Calculated properties

compound, symmetry, system, functional, result
silicon diphosphate(10-10) surface, P63/m, "terminated by 2 O (out of P2O3), with P2O (out of P2O3) and 2 O beneath", r²SCAN, height of occupied surface states above the valence-band maximum (VBM) 2.37 eV; direction-averaged surface stress (tensile positive) 1.0 N/m
Y3TaO7, C2221, "(011) surface, ending in 2 O over O", r²SCAN, height of occupied surface states above the valence-band maximum (VBM) 0.15 eV; direction-averaged surface stress (tensile positive) 3.2 N/m
SrZnTeO5(110) surface, C2/c, "SrO-terminated, with Zn beneath", r²SCAN, height of occupied surface states above the valence-band maximum (VBM) 0.21 eV; direction-averaged surface stress (tensile positive) 0.7 N/m
K2SnCl4·H2O(001) surface, Pnma, "terminated by 2 Cl, with 2 K beneath", r²SCAN, height of occupied surface states above the valence-band maximum (VBM) 0.22 eV; direction-averaged surface stress (tensile positive) -0.1 N/m
Ga2GeO5(101) surface, Pnnm, "O-terminated, with O and GaGe beneath", r²SCAN, height of occupied surface states above the valence-band maximum (VBM) 0.17 eV; direction-averaged surface stress (tensile positive) 0.8 N/m
CsCrP2O7, P21/c, "(100) surface, ending in O over O", r2SCAN+U, height of occupied surface states above the valence-band maximum (VBM) 0.26 eV; depth of empty surface states below the conduction band minimum 0.62 eV; direction-averaged surface stress (tensile positive) 1.5 N/m
Mn2InCr3Se8(10-10) surface, R-3m, "terminated by half a layer of Cr2Se4, with Se beneath", r²SCAN, height of occupied surface states above the valence-band maximum (VBM) 0.27 eV; direction-averaged surface stress (tensile positive) 0.2 N/m
Hf3Ni4Sb4(101) surface, I-42m, "terminated by half a layer of Sb, with Ni beneath", r²SCAN, height of occupied surface states above the valence-band maximum (VBM) 0.35 eV; depth of empty surface states below the conduction band minimum 0.26 eV; direction-averaged surface stress (tensile positive) 1.3 N/m
BaSnS3, Pnma, "(011) surface, ending in S over Sn", r2SCAN+rVV10, height of occupied surface states above the valence-band maximum (VBM) 0.22 eV; direction-averaged surface stress (tensile positive) 0.5 N/m
MgSi2B12(001) surface, Pnma, "MgB6-terminated, with Si beneath", r²SCAN, height of occupied surface states above the valence-band maximum (VBM) 0.90 eV; depth of empty surface states below the conduction band minimum 0.91 eV; direction-averaged surface stress (tensile positive) -1.6 N/m
Ca2VO4(201) surface, Pbam, "Ca-terminated, with O beneath", r2SCAN+U, height of occupied surface states above the valence-band maximum (VBM) 0.65 eV; direction-averaged surface stress (tensile positive) 0.7 N/m
monoclinic HfO2, P21/c, "(10-1) surface, ending in O over Hf", r²SCAN, height of occupied surface states above the valence-band maximum (VBM) 0.14 eV; direction-averaged surface stress (tensile positive) 1.8 N/m
aluminium molybdate(010) surface, Pbcn, "terminated by 4 O, with Mo and 2 Mo beneath", r²SCAN, height of occupied surface states above the valence-band maximum (VBM) 2.17 eV; direction-averaged surface stress (tensile positive) 0.4 N/m
AlVMoO7(010) surface, Pnma, "terminated by half a layer of O, with half a layer of O, AlVMoO3, 2 O, 2 O and AlVMoO3 beneath", r²SCAN, height of occupied surface states above the valence-band maximum (VBM) 0.40 eV; direction-averaged surface stress (tensile positive) 1.4 N/m
BaFe2(P2O7)2, P-1, "(001) surface, ending in half a plane of Ba over O", r2SCAN+U, height of occupied surface states above the valence-band maximum (VBM) 0.83 eV; direction-averaged surface stress (tensile positive) 1.4 N/m
Gd4GeO8(010) surface, Pnma, "terminated by half a layer of O, with half a layer of Gd, half a layer of Gd, half a layer of O and O beneath", r²SCAN, height of occupied surface states above the valence-band maximum (VBM) 0.45 eV; depth of empty surface states below the conduction band minimum 0.56 eV; direction-averaged surface stress (tensile positive) 0.8 N/m